| compound | space group | system | theory | remark | result |
|---|---|---|---|---|---|
| Se₈SnV₂Zr | C2, no. 5 | sheet, 2L | DFT (LDA) | doubtful: the cells may differ in a second way, such as a distortion that only some of them made, so their differences needn't come from the stated change | calculated Eg 0.00 eV |
| Al₄NbNi₂Ru₃ | Amm2, no. 38 | - | r2SCAN+rVV10 | - | ΔEf -0.64 eV per atom |
| Se₂TeZn₃ | I4̄m2, no. 119 | - | DFT-r2SCAN | - | calculated Eg 1.57 eV |
| Al₂Ga₅Sb₇ | I4̄m2, no. 119 | As on the Sb site (site 4 of 4), sublattice concentration 1/14 | HISS | - | calculated widest DOS gap near the Fermi level EF 1.340 eV; calculated energy gap between occupied and unoccupied states 1.340 eV |
| CuNaTe₃Zr (100) surface | Pnma, no. 62 | 7.4-Å-thick slab | HISS | - | electron affinity 3.37 eV |
| O₆Sr₂TeZn | C2/m, no. 12 | In on the Zn site, sublattice concentration 1/4 | SevenNet-0+D3(BJ) (machine-learned potential) | - | substitution energy -0.21 eV |
| PtSi₂Ti (100) surface | Pmn2₁, no. 31 | 8.0-Å-thick slab | DFT-PBEsol | doubtful: the reference from which the result counts may be unsound | surface energy per unit area 1.31 J/m^2 |
| Pd₄Ti | I4/m, no. 87 | neutral Ti-on-Pd antisite, 30-site supercell | DFT-r2SCAN | - | average nearest-neighbor outward relaxation at the defect site -0.009 Å; maximum host-atom displacement 0.185 Å |
| CuNb₃Ru₄ (100) surface | I4/mmm, no. 139 | 4.4-Å-thick slab | DFT-PBEsol | - | surface energy per unit area 2.43 J/m^2 |
| AcCsTe₂ | R3̄m, no. 166 | Sb on the Te site, 12.5% Sb doping | HISS | doubtful: the cells may be in different spin or electronic states, so their differences needn't come from the stated change | calculated widest DOS gap near the Fermi level EF 1.598 eV; calculated energy gap between occupied and unoccupied states 0.000 eV |
| Pt2CuIn4 | R-3m | (11-20) surface, 6.4 Å film | DFT (LDA) | doubtful: it includes the strain energy of another functional's geometry | surface energy per unit area 1.19 J/m^2 |
| CrGeO₄ | I4₁md, no. 109 | - | MACE-MPA-0 (machine-learned potential) | - | C44 92.94 GPa; ν_VRH 0.272; polycrystalline longitudinal sound velocity 7.820 km/s; vt (polycrystal) 4.373 km/s; Debye characteristic temperature from elastic data 674.5 K |
| AlAs₂S₈Sc | P4̄, no. 81 | - | PET-OMat-S (machine-learned potential) | - | atomic volume 26.9 A^3/atom |
| Ge₂SiSn | Pmc2₁, no. 26 | neutral Si-on-Sn antisite (site 2 of 2), 32 atoms per supercell, pure elements as reference | GAM | doubtful: it includes the strain energy of another functional's geometry | defect formation energy -0.57 eV |
| Ga₂NiSc₆ | P6̄2m, no. 189 | neutral Sc vacancy (14-fold site), 27 atoms per supercell, pure elements as reference | DFT-r2SCAN | doubtful | defect formation energy 2.38 eV |
| CdPb₄S₃Se₂ (100) surface | I4mm, no. 107 | 6.3-Å-thick slab | DFT-r2SCAN | - | average nearest-neighbor distance ⟨dNN⟩ 2.681 Å; separation of the film's two opposite outermost atomic planes 4.407 Å; minimum interatomic distance 2.515 Å |